compound  symmetry  case  theory  remark  E_f [eV atom⁻¹]
MgAgBi  F-43m  -  hybrid DFT (HSE06)  doubtful: it includes the strain energy of another functional's geometry  -0.2
Cd5ZnS5Te  Cm  -  TPSS  doubtful: it includes the strain energy of another functional's geometry  -0.6
Na2PtS2  Immm  -  hybrid DFT (HSE06)  doubtful: it includes the strain energy of another functional's geometry  -1.0
RhPd  P-3m1  -  DFT (PBEsol)  -  0.1
TaW5Mo4  P4/mmm  -  BEEF-vdW  doubtful: it includes the strain energy of another functional's geometry  0.0
MgScTi4Ni6  I4/mmm  -  MACE-MPA-0 (machine-learned potential)  -  -0.4
TiSi3C4  Cm  -  PET-OMat-S+D3(BJ) (machine-learned potential)  -  -0.2
iron dinitride  Pnnm  -  DFT (LDA)  doubtful: it includes the strain energy of another functional's geometry  -0.4
V2Fe4Ni5Pt  I4mm  -  DFT (PBEsol)  -  -0.1
TiSn4S5Se5  Cm  -  PET-OMAD-S+D3(BJ) (machine-learned potential)  doubtful: it relaxed to a cell whose proportions differ from the given one's by over 8%  -0.6
YPd4Ga8  I4/mmm  -  optB86b-vdW  -  -0.5
TiRu5Si4  P4/mmm  -  GAM  doubtful: it includes the strain energy of another functional's geometry  -1.2
Ca2BiAsO6  Cmc21  -  DFT (r2SCAN)  -  -2.3
Cd2SiGeO6  R3  -  DFT (PBEsol)  -  -1.8
TiV2N  P4/nmm  -  hybrid DFT (HSE06)  doubtful: it includes the strain energy of another functional's geometry  -1.0
PdNi2  P-3m1  -  DFT (r2SCAN)  -  0.1
ZrTi4Mn  C2/m  -  DFT (PBEsol)  -  -0.1
VWAsP  Pmn21  -  rMS-RPBEl  doubtful: it includes the strain energy of another functional's geometry  -0.4
rubidium lithium molybdate  P63  -  DFT (r2SCAN)  -  -2.3
BaSc2S3  P-3m1  -  SevenNet-0 (machine-learned potential)  -  -1.9
La6CSb2  Fm-3m  -  DFT (PBEsol)  -  -0.6
CaC12  P6/mmm  sheet, 1 layer  r2SCAN+D3(BJ)  -  -0.1
HfTa2Mn3  P4/mmm  -  DFT (r2SCAN)  -  -0.1
Sr3PbO5  P-43m  -  DFT (PBEsol)  -  -2.1
Ag3Bi3ZrS8  R-3m  -  DFT (PBEsol)  -  -0.5
SrAuP  I41md  -  SG4  doubtful: it includes the strain energy of another functional's geometry  -0.9
SrAs2S6  P-31m  -  DFT (r2SCAN)  -  -0.4
Ca2AuGa  Amm2  -  TM  doubtful: it includes the strain energy of another functional's geometry  -0.5
Sn4P5N3  R3  -  WC  doubtful: it includes the strain energy of another functional's geometry  0.1
EuHg  Pm-3m  -  DFT (r2SCAN)  -  -0.6
Co14AgRh  Cm  -  DFT (r2SCAN)  -  0.1
SrHOBr  P63mc  -  r2SCAN+D3(BJ)  -  -2.3